With r²SCAN+U, we obtain for a (100) slab of Na$_{3}$CoO$_{3}$ [P-1] (top layer Na, then Na and 2 O, from the bulk band edges) an ionization potential of 3.00 eV. With HSE06, we obtain for a nearest-neighbor $\mathrm{As_{Ge}}$–$\mathrm{Si_{Ge}}$ pair in rutile germanium(IV) oxide a metastable transition level above valence band (+1/0) of 3.73 eV, a metastable transition level below conduction band (+1/0) of 0.01 eV, a metastable transition level above valence band (0/-1) of 3.28 eV and a metastable transition level below conduction band (0/-1) of 0.45 eV.